Simulation summary

- adsorbate-free monoclinic ZrO2(-111) surface, ordered monolayer of the sulfonic acid C6H6O3S (R-SO3H → RSO3* + H*, R = phenyl, H* on a surface anion), areal density 2.25 nm⁻², 1-molecule supercell: BEEF-vdW on rev-vdW-DF2 geometries (remark: not checked against measurements) energy change per molecule on reaction of the gas with the uncoated surface (negative if energy is released) -2.75 eV